First-principles data

Task: estimate the r²SCAN+rVV10 result for Ba₆BiI₅ (C2/m, #12).
Answer: mean net atomic charge of Ba from Bader analysis 1.20 e, mean net atomic charge of Bi from Bader analysis -1.94 e and mean net atomic charge of I from Bader analysis -1.05 e

Q: What does r²SCAN+rVV10 give for Sr₂BiInS₅ (Cmc2₁, #36)?
A: The mean net atomic charge of Sr from Bader analysis is 1.56 e, the mean net atomic charge of Bi from Bader analysis is 1.33 e, the mean net atomic charge of In from Bader analysis is 1.29 e and the mean net atomic charge of S from Bader analysis is -1.15 e.

Task: estimate the r²SCAN+U+rVV10 result for CsMn₂PdBr₈ (P1̄, #2).
Answer: mean net atomic charge of Cs from Bader analysis 0.85 e, mean net atomic charge of Mn from Bader analysis 1.31 e, mean net atomic charge of Pd from Bader analysis 0.67 e and mean net atomic charge of Br from Bader analysis -0.52 e

Task: estimate the DFT-r2SCAN result for Ba2Pt4CuIn3 (P-4m2).
Answer: mean net atomic charge of Ba from Bader analysis 1.33 e, mean net atomic charge of Pt from Bader analysis -1.11 e, mean net atomic charge of Cu from Bader analysis 0.09 e and mean net atomic charge of In from Bader analysis 0.56 e

Q: What does DFT-r2SCAN give for Hf2Rh2Cu2InAl (P-4m2)?
A: The mean net atomic charge of Hf from Bader analysis is 1.63 e, the mean net atomic charge of Rh from Bader analysis is -1.80 e, the mean net atomic charge of Cu from Bader analysis is -0.61 e, the mean net atomic charge of In from Bader analysis is 0.14 e and the mean net atomic charge of Al from Bader analysis is 1.43 e.

Task: estimate the DFT-r2SCAN result for Rh₂Pt₆Cu (C2/m, #12).
Answer: mean net atomic charge of Rh from Bader analysis 0.24 e, mean net atomic charge of Pt from Bader analysis -0.15 e and mean net atomic charge of Cu from Bader analysis 0.42 e

Task: estimate the DFT-r2SCAN result for MnAuAl (P4/mmm, #123).
Answer: mean net atomic charge of Mn from Bader analysis 0.19 e, mean net atomic charge of Au from Bader analysis -1.35 e and mean net atomic charge of Al from Bader analysis 1.16 e

Q: What does DFT-r2SCAN give for CoIn₂Sn (Cmcm, #63)?
A: The mean net atomic charge of Co from Bader analysis is -0.45 e, the mean net atomic charge of In from Bader analysis is 0.15 e and the mean net atomic charge of Sn from Bader analysis is 0.16 e.